First-principles data

| formula | space group | case | functional | remark | result |
|---|---|---|---|---|---|
| NbS2H | R3m, No. 160 | - | HSE06+D3(BJ) | - | mean electron effective mass 0.61 electron masses |
| magnesium phosphide (Mg3P2) | C2/m, No. 12 | -2.4% biaxial strain in the (001) plane, other dimensions held | SevenNet-0 (machine-learned potential) | - | energy relative to the unstrained cell 11.47 meV/atom; mean in-plane stress, positive in tension -3.970 GPa |
| BaGd2Se3 | P-3m1, No. 164 | - | r2SCAN | not the ground state | bulk modulus 63 GPa |
| Mn2Au4Ni3 | C2/m, No. 12 | - | r2SCAN | - | formation energy -0.11 eV per atom |